CdHgZn2Se4 (cadmium mercury zinc selenide) (Cm), under uniaxial strain of +2% in the [100] direction | LDA+U (remark: doubtful: the gap is so narrow that the bands may be crossed or inverted) | calculated band gap Eg 0.07 eV
LaPdGe2Si (I4mm), -1% biaxial strain in the (100) plane | OFR2 | DOS near EF (about ±0.2 eV) 0.268 states/eV per atom | strain energy 1.833 meV/atom | average in-plane stress (σxx + σyy)/2 (tensile > 0) -1.300 GPa
CuPO4 (I-4), at the lattice parameters of CuAsO4 | r²SCANh | calculated band gap Eg 1.13 eV
MgCd2S3 (magnesium cadmium sulfide) (P-3m1) | PET-OMAD-S (machine-learned potential) | V/N 19.0 Å3/atom
In4AlAs2NSb2 (Cm) | r²SCAN | mass per unit volume 5.706 g/cc | average nearest-neighbor distance 2.464 Å | unit-cell parameter a 14.09 Å | b lattice parameter 4.146 Å | unit cell dimension c 10.37 Å | ∠(a, c) of the conventional cell 120.8 deg
Mg3ZnSn2O8 (magnesium zinc tin oxide) (R-3m) | SevenNet-l3i5 (machine-learned potential) | polycrystalline shear modulus in the Voigt-Reuss-Hill approximation 56.19 GPa | Hill-averaged Young's modulus 148.3 GPa | elastic stiffness c11 227.7 GPa | elastic stiffness c12 98.93 GPa | elastic stiffness c13 84.36 GPa | elastic stiffness c33 245.4 GPa
NaSnAs (sodium tin arsenide) (R3m) | LDA (remark: doubtful: the gap is so narrow that the bands may be inverted) | hole effective mass (harmonic mean over directions) 0.376 m_e
Mo2RhPt (Pmmm) | PET-MAD-S 1.6 (machine-learned potential) | lowest zone-centre optic mode frequency (negative when imaginary) 117.8 cm^-1
rhombohedral potassium metaniobate, (10-10) in-plane biaxial strain of -0.5% | r²SCAN | unit cell dimension c 6.948 Å | mass per unit volume 4.607 g/cc | average nearest-neighbor distance 2.064 Å | shortest O–neighbor distance in the first coordination shell 1.879 Å | maximum distance from O to its first-shell neighbors 2.175 Å | out-of-plane strain normal to (10-10) 0.746 %; vs experiment: unstrained KNbO3 (distorted perovskite, Amm2): density = 4.62 g/cm³
C2F6O3 (P-1), under 6 GPa | rVV10 | calculated direct gap Eg,dir 4.414 eV
TaNb2AlB8 (tantalum niobium aluminum boride) (P6/mmm) | MS2 (remark: doubtful: it includes the strain energy of another functional's geometry) | enthalpy of formation -0.53 eV atom⁻¹
InGaP2 (indium gallium phosphide) (R3m) | r²SCAN | unit-cell parameter a 4.014 Å | unit cell dimension c 39.53 Å | mass per unit volume 4.454 g/cc | average nearest-neighbor distance 2.423 Å